DFT results

| Formula | System | Theory | Remark | Binding energy of the dissolved species in the host (free gas as zero, negative if bound) [eV] |
|---|---|---|---|---|
| low-density amorphous form of SiO2 | one Xe atom, min.-energy site, 1 cell, d(center–nearest atom) = 3.7 Å in pristine glass, min. contact d(Xe···O) = 3.71 Å | PBE0-D3(BJ) on r²SCAN+rVV10 geometries | not checked against measurements; the glass is a bond-switching model | -0.43 |